Computed values

DFT (PBE) predicts that AgLiB2C2 in P-3m1 (remark: doubtful: it includes the strain energy of another functional's geometry) has a formation enthalpy of -0.01 eV per atom.
PET-OMat-S (machine-learned potential) gives GePbCSn in P-4m2 a formation enthalpy of 0.77 eV per atom.
rVV10 predicts that Li2PdAu in Fm-3m has a formation enthalpy of -0.54 eV per atom.
DFT-LDA predicts that PdCoMo2Si2 in R-3m has a formation enthalpy of 0.26 eV per atom.
SevenNet-0 (machine-learned potential) gives Hf5CN4 in R-3m a formation enthalpy of -1.66 eV per atom.
DFT (r2SCAN) predicts that TiSnSr2O6 in P4/mmm (started as P4mm) (remark: doubtful: it includes the strain energy of another functional's geometry) has a formation enthalpy of -2.99 eV per atom.
DFT (PBE) predicts that Bi3Ga2In2F3 in R3 (remark: doubtful: it includes the strain energy of another functional's geometry) has a formation enthalpy of -0.90 eV per atom.
DFT (PBE) predicts that AlHf2VO8 in I-4 has a formation enthalpy of -3.04 eV per atom.